Formula  Symmetry  System  Functional  Mean outward shift of the defect site's first shell of neighbours [Å]  Largest shift of a host atom [Å]
Ta3InB2  #194  neutral point defect V_In, 36-atom cell  r2SCAN  -0.013  0.046